| formula | system | method | remark | lowest single-hop barrier (charge 0, from two H on metals to one H on metal and a hydroxyl) [eV] | lowest single-hop barrier (charge 0, H moves among the metals) [eV] |
|---|---|---|---|---|---|
| V_O+2H complex in a-InGaZnO4 | site-averaged | HISS | a learned potential made the glass; not checked against measurements | 1.59 | 0.83 |